Calculated properties

r2SCAN gives a Zn atom (bonded to 4 O; 3.06 Å from the defect) at an O vacancy (charge 0; the missing O was bonded to 2 In and 2 Zn; nearest metals In at 1.8 Å, Zn at 1.8 Å, Zn at 2.5 Å, In at 2.7 Å and Zn at 3.1 Å) in amorphous In-Zn mixed oxide with a molar In-to-Zn ratio of 1:2 (remark: not checked against measurements; a learned potential made the glass; with the core hole its sign may differ) an initial-state Zn 1s core-level binding energy shift relative to the Zn average in the defect-free film of 0.12 eV and a Zn 1s binding energy shift in the initial-state approximation, relative to the same atom without the defect of 0.12 eV.
r2SCAN+rVV10 predicts that a gain peak (mostly the antisymmetric C-H stretch of CH3 bonded to Ga) in the infrared difference spectrum (after less before, reacting groups only, field normal to the surface, 20 cm-1 line width) of the step Ga(CH3)3(g) → Ga(CH3)2* + CH3* (at two bonded surface atoms (bare Si and bare Si)) on (110)-oriented silicon with hydrogen surface termination outside the reaction site (1.3 nm² supercell) (remark: not checked against measurements; the product may have lower forms) has an IR intensity gain per cell, expressed as a single line of equal peak height of 7.9 km/mol.
HSE06 on r2SCAN geometries predicts that a Zn atom (neighbours O at 1.89, 1.92 and 2.05 Å; nearest metal Ga at 2.87 Å; 2.05 Å from the defect) at an O vacancy with one H 2.5 Å away (charge 0; as H on metal; the missing O was bonded to 1 In, 1 Ga and 2 Zn; the metals nearest to the vacant site are Ga at 1.8 Å, Zn at 2.1 Å, In at 2.4 Å, Zn at 2.5 Å and Ga at 3.3 Å) in a-InGaZnO (In:Ga:Zn = 1:1:4) (remark: not checked against measurements; a learned potential made the glass; the isotropic part lacks core polarization; this form is never the stable one in HSE06) has a ⁶⁷Zn isotropic hyperfine parameter A_iso of 61.7 MHz, a principal ⁶⁷Zn hyperfine coupling constant of smallest magnitude of 52.5 MHz, a principal value of A(⁶⁷Zn) with the second-largest magnitude of 56.4 MHz and a ⁶⁷Zn hyperfine principal value (largest in magnitude) of 76.2 MHz.
LAK on r2SCAN geometries gives a Ga atom (bonded to 4 O at 1.83 to 1.89 Å) in amorphous Ga-Zn mixed oxide with a molar Ga-to-Zn ratio of 1:5 (melt-quench model no. 7, without defects) (remark: such values missed their lab check; a learned potential made the glass) a C_Q(⁷¹Ga) of -12.6 MHz.